First-principles data

- osmium aluminum silicide Os<sub>3</sub>AlSi<sub>2</sub> [P4/mmm, no. 123], V<sub>Al</sub>[0]: r2SCAN with the RPA's correction RPA-corrected aluminum vacancy formation energy 3.86 eV
- alpha-Al2O3 [R-3c], neutral Al vacancy: r2SCAN with the RPA's correction RPA-corrected aluminum vacancy formation energy 13.91 eV